First-principles data

compound; case; functional; remark; ligand uptake energy (negative = exothermic) [eV]
HfF4(100); reaction Hf* + F* + Zn(C2H5)2(g) → Hf(C2H5)* + ZnF(C2H5)(g) at a top Hf atom (originally bonded to 6 F), 1.52 nm² cell; rev-vdW-DF2//r²SCAN+rVV10; not checked against measurements; 0.95
sixfold-coordinated site on ScF3(100); reaction Sc* + F* + HCl(g) → ScCl* + HF(g) at a top Sc atom (originally bonded to 6 F), 1.62 nm² cell; rev-vdW-DF2//r²SCAN+rVV10; not checked against measurements; 0.13
α-AlF3(01-12) with one extra AlF3 formula unit; reaction Al(hfac)2* + F* + Hhfac(g) → Al(hfac)3* + HF(g) at the added Al atom (originally bonded to 5 F), 1.92 nm² cell; rev-vdW-DF2//r²SCAN+rVV10; "not checked against measurements; a state may be metastable; crowded by its periodic images"; 0.10
fluorinated α-Al2O3(0001) with 10.2 F/nm²; reaction Al(Me2amd)* + F* + H(Me2amd)(g) → Al(Me2amd)2* + HF(g) (Me2amd = N,N'-dimethylacetamidinate) at a top Al atom (originally bonded to 3 F and 3 O), in a rebuilt form of the surface, 1.37 nm² cell; rev-vdW-DF2//r²SCAN+rVV10; "not checked against measurements; the starting site has a lower form; the surface has many rebuilt forms, and lower ones may exist"; -0.19
InF3(01-12); reaction In* + F* + SiCl4(g) → InCl* + SiFCl3(g) at a top In atom (originally bonded to 6 F), 1.17 nm² cell; RPBE//r²SCAN+rVV10; not checked against measurements; -0.68
bare amorphous HfO2; reaction Hf(HCOO)2* + HCOOH(g) → Hf(HCOO)3* + H* (on O) at a top Hf atom (originally bonded to 5 O), 1.19 nm² cell; rev-vdW-DF2//r²SCAN+rVV10; "not checked against measurements; a state may be metastable; one patch of a glass that a learned potential made"; -0.80
(100) face of β-ZrF4; reaction ZrBr* + F* + HBr(g) → ZrBr2* + HF(g) at a top Zr atom (originally bonded to 6 F), 1.54 nm² cell; HSE06-D3(BJ)//r²SCAN+rVV10; "not checked against measurements; a state may be metastable"; 0.23
(-111) face of β-ZrF4; reaction Zr(C2H5)* + F* + Zn(C2H5)2(g) → Zr(C2H5)2* + ZnF(C2H5)(g) at a top Zr atom (originally bonded to 6 F), 1.80 nm² cell; rev-vdW-DF2//r²SCAN+rVV10; not checked against measurements; 1.61